When ZnO (wurtzite), Mg content 50% of cation sites (uniform switching path through layered-hexagonal, (0001) film, ε_biax = 0%, one quasirandom Zn24Mg24O48 cell) is calculated with r²SCAN, the ferroelectric polarization P_s along c, half of the total reversal 2P_s is 80.5 μC cm⁻².
When one Cl2 molecule in amorphous Si28B6P4O75 (BPSG, 3 B : 2 P : 14 Si) (diffusion bottleneck of a single cell, in an Si8P1O9 ring, centered 2.29 Å from the closest atom of the guest-free glass, closest contact d(Cl–O) = 2.68 Å) is calculated with r2SCAN+rVV10 (remark: the glass is a bond-switching model; bonds of the glass change; a lower path may be missing), the hop length is 3.1 Å, the largest net host-atom displacement for the hop across the barrier is 0.5 Å, the single-hop migration barrier from the shallower site (coarser settings) is 0.36 eV and the hopping barrier for that one jump from its deeper minimum, using coarser settings is 0.71 eV.